Q: What does r2SCAN ΔSCF give for an O atom (neighbours Ga at 1.87 Å (which has 4 O), Ga at 1.88 Å (4 O), Zn at 1.99 Å (4 O); 3.12 Å from the defect) at interstitial H (charge -1; as H on metal; nearest metals Ga at 1.5 Å, Zn at 2.7 Å, Ga at 2.8 Å, Ga at 3.0 Å and In at 3.0 Å) in amorphous InGaZnO4 of low density (5.24 g/cm³) (remark: not checked against measurements; a learned potential made the glass; usually not the lowest form at this charge; without the cell's charged background, about 0.2 eV higher per unit of positive charge)?
A: The core-level O 1s binding-energy shift (relative to its element's mean in the defect-free film) is 0.21 eV.

Q: What does HSE06 ΔSCF on r2SCAN+rVV10 geometries give for an O atom (in C8H20HfO4; bonded to C and Hf, and to Si of the surface) of reacted Hf(OEt)4 (split into C6H15HfO3 (on O) and C2H5O (on Si)) on amorphous SiO2 with a surface OH density of 4.1 nm⁻² (surface coverage 0.34 nm⁻²) (remark: not checked against measurements; one small patch, and a learned potential made the glass; the surface is metastable, as it has a lower form; other products may be lower)?
A: The core-level O 1s binding-energy shift (relative to O bonded to C and Hf in gaseous Hf(OEt)4) is 1.79 eV.